Crystal	Space group	Method	Result
N2TeS2	C2/m	r²SCAN+rVV10	elastic tensor component C46 2.4 GPa
HfTi2Te4	C2/m	r²SCAN+rVV10	elastic tensor component C44 38.4 GPa; elastic tensor component C55 35.4 GPa; elastic tensor component C66 53.7 GPa; elastic tensor component C15 -11.5 GPa; elastic tensor component C25 4.6 GPa; elastic tensor component C35 7.1 GPa
Ta5Mo	C2/m	r²SCAN	elastic tensor component C46 -3.7 GPa
MgScCrS4	Imma	r²SCAN	elastic tensor component C44 39.3 GPa; elastic tensor component C55 41.9 GPa; elastic tensor component C66 18.9 GPa
Mn2RuIr	P4/mmm	r²SCAN	elastic tensor component C11 345 GPa; elastic tensor component C12 114 GPa; elastic tensor component C13 169 GPa; elastic tensor component C33 275 GPa; elastic tensor component C44 187 GPa; elastic tensor component C66 164 GPa
Fe2Pd3Pt2	C2/m	r²SCAN	elastic tensor component C11 276 GPa; elastic tensor component C12 186 GPa; elastic tensor component C13 129 GPa; elastic tensor component C22 264 GPa; elastic tensor component C23 156 GPa; elastic tensor component C33 288 GPa
SrFeAlO4	I-4	r²SCAN+U	elastic tensor component C11 141 GPa; elastic tensor component C12 56.4 GPa; elastic tensor component C13 45.9 GPa; elastic tensor component C33 43.8 GPa; elastic tensor component C44 26.9 GPa; elastic tensor component C66 24.8 GPa
K2Cd(SeO4)2·2H2O	P-1	r²SCAN	elastic tensor component C45 -4.1 GPa; elastic tensor component C46 -0.1 GPa; elastic tensor component C56 2.0 GPa
Mg4PdGa3	Pmm2	r²SCAN	elastic tensor component C11 59.4 GPa; elastic tensor component C12 61.8 GPa; elastic tensor component C13 39.6 GPa; elastic tensor component C22 108 GPa; elastic tensor component C23 46.4 GPa; elastic tensor component C33 131 GPa
MnNi12Sn3	P4/mmm	r²SCAN	elastic tensor component C11 261 GPa; elastic tensor component C12 146 GPa; elastic tensor component C13 146 GPa; elastic tensor component C33 259 GPa; elastic tensor component C44 113 GPa; elastic tensor component C66 111 GPa
WTe2	P-6m2	r²SCAN+rVV10	elastic tensor component C11 136 GPa; elastic tensor component C12 28.6 GPa; elastic tensor component C13 13.0 GPa; elastic tensor component C33 36.0 GPa; elastic tensor component C44 6.7 GPa
Ti2CoGa2	I4_1/amd	r²SCAN	elastic tensor component C11 246 GPa; elastic tensor component C12 82.7 GPa; elastic tensor component C13 87.7 GPa; elastic tensor component C33 255 GPa; elastic tensor component C44 81.6 GPa; elastic tensor component C66 68.1 GPa
Sc3Mg2Ga4	C2/m	r²SCAN	elastic tensor component C46 3.2 GPa
BiAl(PO4)2	C2/m	r²SCAN	elastic tensor component C44 87.5 GPa; elastic tensor component C55 67.2 GPa; elastic tensor component C66 64.9 GPa; elastic tensor component C15 -35.2 GPa; elastic tensor component C25 -17.6 GPa; elastic tensor component C35 2.8 GPa
HfZr3Si2	Fmm2	r²SCAN	elastic tensor component C11 261 GPa; elastic tensor component C12 77.2 GPa; elastic tensor component C13 75.8 GPa; elastic tensor component C22 246 GPa; elastic tensor component C23 76.6 GPa; elastic tensor component C33 256 GPa
Sc2ZrIr	Cmcm	r²SCAN	elastic tensor component C11 119 GPa; elastic tensor component C12 75.6 GPa; elastic tensor component C13 65.0 GPa; elastic tensor component C22 134 GPa; elastic tensor component C23 61.5 GPa; elastic tensor component C33 107 GPa